With r2SCAN+rVV10, we obtain for vacant O site near the junction of GeO2 with the (001) surface of Ge (5.1 Å into the amorphous GeO2 from interface 2, total charge 0, reaction: Ge-Ge + a free H atom → Ge• + H-Ge, or a bridge of H) (remark: one path at one site in one model; may include a change elsewhere in the stack; not checked against measurements) a final-state total energy relative to the neutral site and atomic H in vacuum of -2.35 eV.